With HSE06 ΔSCF on r2SCAN+rVV10 geometries, we obtain for a surface In atom (bonded to 4 O, and to F of the adsorbate; 1.0 Å below the adsorbate-free surface's top heavy atom) beside reacted F2 (split into 2 × F (on In)) on C-type (bixbyite) In2O3(111) without adsorbates (surface coverage 0.56 nm⁻²) (remark: its lab check passed, but had no case like this; other products may be lower) a XPS chemical shift of In 3d5/2 from the substrate component of 0.93 eV.